Calculated properties

Within HISS, O interstitial near the amorphous Al2O3/amorphous InGaZn4O7 interface (0.7 Å into the amorphous Al2O3 from interface 1, bonded to 1 Al + 3 Zn at charge +1, bonded to 1 Al + 1 Ga + 1 Zn at charge -2, Fermi level at the VBM of amorphous InGaZn4O7, against O2 molecules) (remark: one site in one model; the defect moves or rebonds away from this site; not converged with the cell's size; not checked against measurements) is found to have a formation energy (q = 0) of 1.12 eV.
Within optB88-vdW//rev-vdW-DF2, WBr5 adsorbed on Si-terminated tetragonal WSi2(112) precovered with 7.2 H per nm² (1.24 nm² cell) (remark: the same calculation in rev-vdW-DF2 missed its lab check on clean surfaces; the layer rearranges into a higher form than its reference, and a lower one may exist) is found to have an adsorbate binding energy (negative = attractive) of -1.80 eV and an adsorption energy penalty vs. the clean surface (positive = weaker binding) of 1.59 eV.
An F atom (bonded to Ge of the surface; accepting an H bond from O) of reacted XeF2 (split into Xe (with no bond to the surface), F (on Ge) and F (on Si)) on Si0.5Ge0.5(100) with all dimers as OH–Si–Ge–H, alternating in orientation along the row (adsorbate coverage of 0.82 per nm²) was studied in r2SCAN ΔSCF on r2SCAN+rVV10 geometries (remark: not checked against measurements; one random arrangement of the alloy; other products may be lower), where its F 1s binding energy shift relative to F bonded to Xe in gas-phase XeF2 equals -2.40 eV, its F 1s binding-energy shift excluding final-state relaxation, relative to F bound to Xe in gaseous XeF2 equals -0.68 eV and its electronic relaxation part of the fluorine 1s XPS shift, referenced to F attached to Xe in XeF2 vapour equals -1.72 eV.
Within DD-r2SCAN, the S–Bi complex (S(Si)–Bi(Si)) in Si-I (spin state with total moment 0 μB for defect charge +1 and 1 μB for defect charge 0) (remark: it has rearranged away from the named sites) is found to have a (+1/0) defect level above the top of the valence band of 0.97 eV and a (+1/0) defect level below the bottom of the conduction band of 0.18 eV.